First-principles data

Compound	Space group	Method	Remark	Volume [A^3/atom]
NiCo2Al2	P3m1	DFT (PBE)	doubtful	13.2